Computed values

CaRhGa3 [I4mm], (100) slab, 12.6 Å film | GGA-PBEsol (remark: doubtful: the cell's symmetry or starting geometry may have kept it from a lower structure) | surface energy: 1.1 J/m2